Simulation summary

| formula | system | theory | remark | ⁶⁷Zn quadrupolar coupling constant C_Q [MHz] |
|---|---|---|---|---|
| low-density non-crystalline InGaZnO4 (mass density 4.75 g/cm³) | Zn atom (bonded to 4 O at 1.88 to 2.05 Å), defect-free, quenched sample 4 | LAK on r²SCAN geometries | such values missed their lab check; a learned potential made the glass | -16.6 |